DFT results

K3La2ScSe6 (C2/m) | r2SCAN+rVV10 | DOS effective mass md* of the conduction band 1.4 m0 | electron effective density of states (Nc) at 300 K 4e+19 per cm³ | energy of the next conduction band above the lowest one 0.21 eV | effective mass of a hole (m*h) 1.0 m0 | valence-band density-of-states effective mass 1.7 m0 | effective density of states for holes at T = 300 K 5.5e+19 per cm³
Ca2CuN (Cmcm) | DFT (r2SCAN) | calculated energy band gap 0.00 eV